Calculated properties

1. In-Zn-O in the amorphous phase (In:Zn at. ratio 2:1), O atom (neighbours In at 2.07 Å (which has 5 O), In at 2.12 Å (5 O), In at 2.16 Å (5 O)), pristine structure from quench run 7, 1 eV line broadening, absolute energy scale set by the measured peak of ZnO: r2SCAN with half a core hole (remark: such values missed their lab check; a learned potential made the glass) O K-edge onset energy (σ = 0.25 Mb) 531.25 eV, spectral centroid Ec of the oxygen K-edge absorption in the range 528 to 548 eV 538.07 eV, position of the 1st of 5 absorption peaks at the O K edge 533.1 eV, position of the 2nd of 5 oxygen K-edge absorption peaks 535.4 eV, hν at O K-edge XAS peak 3 of 5 537.2 eV, O K-edge XANES peak energy (peak 4 of 5) 539.9 eV
2. the reaction CH3CH2OH* + O* → CH3CH2O* + OH* on Ru(0001) precovered with 9.8 O per nm², 1.02 nm² cell: harmonic transition-state theory on optB88-vdW//rev-vdW-DF2 (remark: the same calculation in rev-vdW-DF2 missed its lab check on clean surfaces' barriers) log10 of the backward rate constant in site⁻¹ s⁻¹ at 300 °C and unit coverages 12.3
3. LaAlO3 glass, one He atom, most stable location in one simulation box, center-to-nearest-atom distance in undisturbed glass: 2.49 Å, shortest contact: He···O 2.57 Å: r2SCAN+rVV10 (remark: not checked against measurements; a learned potential made the glass; a lower site may be missing) insertion energy (from the gas phase, negative when bound) 0.20 eV, change in zero-point energy on dissolution 0.05 eV
4. bare TiN(100), surface Ti atom (bonded to 5 N, and to Cl of the adsorbate; 0.1 Å below the adsorbate-free surface's top heavy atom; one of 2 alike) beside intact adsorbed SiMe2Cl2, coverage 0.86 per nm²: r2SCAN+rVV10 (remark: partly dissociated, with a bond stretched by over 18%; at best metastable, as a reacted form is lower) smallest bonded Ti–N distance 2.02 Å, longest Ti-N bond distance 2.27 Å, substrate–adsorbate bond distance d(Ti–Cl) 2.51 Å
5. P diffusion along the bcc Mo Σ3[1-10](112) STGB: PBEsol (remark: the same calculation in r2SCAN missed its lab check) segregation energy, E_seg, with respect to the most stable bulk site in Mo (negative for attraction) -0.39 eV
6. SiO2(101) (α-cristobalite, 4.9 single silanols/nm²), band of the bend of CH bonded to two C and Ru (the 3rd highest in wavenumber of 3 such; 5 modes per cell) at the reacting site before the step O-Ru(EtCp)* + N2H4 → O-Ru(NHNH2)* + EtCpH (earlier: Ru(EtCp)(dmpd) binds at O-H and loses dmpd as Hdmpd; dmpd = 2,4-dimethylpentadienyl), simulation cell of 1.6 nm²: rev-vdW-DF2 (remark: not checked against measurements) IR intensity per cell with the field normal to the surface 68 km/mol
7. 4H-SiC in P63mc, Mg on Si's site next to Ti on Si's site, 4H polytype, charge -1, spin 1/2, on the quasi-cubic site of Si and the quasi-cubic site of Si, about C1 symmetry, nucleus: C with 3 Si at 1.85 to 1.87 Å and 1 Mg at 2.18 Å, with the most spin: HSE06 smallest-magnitude principal value of the ¹³C hyperfine tensor -4.23 MHz, intermediate-magnitude principal value of the ¹³C hyperfine tensor -4.27 MHz, principal ¹³C hyperfine coupling constant of largest magnitude 153 MHz, core contribution to A_iso(¹³C) -60.5 MHz
8. cubic Cu in Fm-3m, adsorbed P* on the (111) facet, P in a mid-terrace hcp site on unreconstructed vicinal (332), coordinated to 3 terrace Cu, close-packed B-type steps (triangular microfacet), terrace width 11.7 Å, one P per 7.6 Å of step: PBEsol (remark: converged only to about 0.04 eV) change in work function (Φ − Φ_clean) 0.18 eV